{"compound": "MgZn5S6", "space_group": "Cm", "system": "at 8 GPa", "method": "GGA-PBE", "average volume per atom [Å^3/atom]": 18.7}